Computed values

crystal  symmetry  case  method  remark  result
SiHCl₃ adsorbed on the C₆H₆-precovered, Si-terminated C54-TiSi₂(111) surface (1.7 C₆H₆/nm²)  -  1.82 nm² cell  r2SCAN+rVV10//rev-vdW-DF2  the same calculation in rev-vdW-DF2 missed its lab check on clean surfaces; an adsorbed state may be short-lived  adsorption energy (negative if bound) -0.48 eV
N replacing O, plus added H, near the interface of an amorphous SiO₂ layer on amorphous InGaZnO₄  -  6.5 Å into the amorphous InGaZnO4 from interface 1  HISS  one site in one model; the glass itself may hold the carrier; the passivant doesn't stay bonded at the defect; includes a wider rearrangement of the stack; an unsure charge correction; the same calculation in HSE06 missed its lab check  transition level above valence band of amorphous InGaZnO4 (+5/0) 2.77 eV
theta-TaN(0001) terminated by Ta  -  ordered monolayer of the carboxylic acid C9H18O2 (R-COOH → RCOO* + ½ H2, R = octyl), 4.48 molecules per nm², 1 per cell  r2SCAN+rVV10 on rev-vdW-DF2 geometries  this kind of calculation missed its lab check; such changes were mostly too negative; a carboxylate has bent over, and binds through its carbon too  change in work function on coating -2.54 eV
alpha-quartz SiO2  P3221  Hf on Si's site next to Sn on Si's site, charge +1, spin 1/2, about C1 symmetry, nucleus: Si with 4 O at 1.61 to 1.62 Å, 4.74 Å from the atom with the most spin  DD-PBE0 on HSE06 geometries  -  net spin on the atom (in its Voronoi cell) 0.000 electrons
Fe on Mo's site beside O on S's site in free-standing monolayer 2H-MoS₂  -  -  r2SCAN+rVV10  such values missed their lab check  transition level above valence band (+1/0) 0.31 eV; transition level below conduction band (+1/0) 1.46 eV; transition level relative to the vacuum level (+1/0) -5.85 eV; transition level above valence band (0/-1) 1.24 eV; transition level below conduction band (0/-1) 0.53 eV; transition level relative to the vacuum level (0/-1) -4.92 eV
wurtzite GaN  P63mc  Ca on Ga's site next to Li on Ga's site, charge -2, spin 1/2, about Cs symmetry, nucleus: N with 2 Ga at 1.90 Å, 1 Li at 2.07 Å and 1 Ca at 2.19 Å, with the most spin  PBEsol on HSE06 geometries  -  isotropic ¹⁴N hyperfine coupling a 19.6 MHz; axial ¹⁴N hyperfine coupling b (A∥ = a + 2b) 28.0 MHz; quadrupole coupling eQVzz/h of ¹⁴N 3.07 MHz; net spin on the atom (in its Voronoi cell) 0.614 electrons
bilayer of GaSe-type Ga2SSe (S-Ga-Ga-Se from the bottom) in AbbA CaaC stacking  -  sites lettered from the bottom, anions in capitals  r2SCAN+rVV10  -  interlayer spacing between the facing atomic planes 3.270 Å; interlayer shear mode of rigid layers 13.7 cm-1; interlayer breathing mode of rigid layers 26.4 cm-1
Sc3OsC4  Immm  -  DFT (r2SCAN)  not checked against measurements; the lattice has imaginary phonons at 295 K in one or more functionals  ballistic conductance per area (across the (111) plane) 0.455 ×10¹⁵ S/m²; ballistic conductance per area (mean over all planes) 0.418 ×10¹⁵ S/m²
TS2 for Al–N cleavage in Al(NH₂)₂(NH₃)-NHAl(NH₂)₂(NH₃) (AlN cluster model) by F⁻ in water  -  3 further explicit waters, etchant at 1 mol/L, a path on which the metal first binds the new group; at this point: H transfer  ωB97M-V/SMD//B3LYP-D4  -  Al-N Wiberg bond order (bond to the leaving group) 0.40; intrinsic atomic orbital charge on the central Al 1.37 e; intrinsic atomic orbital charge on the leaving N -1.00 e
V_O carrying 2 extra H atoms near the amorphous Al₂O₃/single-layer WSe₂ interface  -  1.7 Å into the amorphous Al2O3 from interface 1  TASK  one site in one model; one charge is only metastable; includes a wider rearrangement of the stack; the same calculation in HSE06 missed its lab check  transition level above valence band of monolayer WSe2 (+1/0) -0.51 eV
(100) surface of TiN, bare before 5.6 N per nm² were replaced by O  -  recoil ejection of Ti from the surface, kick along the outward normal to the Ti atom, which has 3 Ti-N and 2 Ti-O bonds to the surface and lies 0.27 Å below the highest atom, 0.71 nm² cell at 0 K  DFT (r2SCAN)  not checked against measurements; the free atom's calculated spin isn't the real one's  frozen-atom removal energy (to take neutral Ti far away with every atom frozen) 7.81 eV
bare amorphous InGaZnO4  -  C atom (in C6H18N3Ti; bonded to 3 H and N; one of 6 alike) of reacted Ti(NMe2)4 (split into C6H18N3Ti (on O and Zn) and C2H6N (on Ga)), coverage 0.86 per nm²  r2SCAN ΔSCF on r2SCAN+rVV10 geometries  not checked against measurements; one small patch, and a learned potential made the glass; other products may be lower  core-level C 1s binding-energy shift (relative to C bonded to 3 H and N in gaseous Ti(NMe2)4, a mean over 8 such atoms) 1.00 eV; initial-state part of the C 1s shift (relative to C bonded to 3 H and N in gaseous Ti(NMe2)4, a mean over 8 such atoms) 2.02 eV; final-state (screening) part of the C 1s shift (relative to C bonded to 3 H and N in gaseous Ti(NMe2)4, a mean over 8 such atoms) -1.02 eV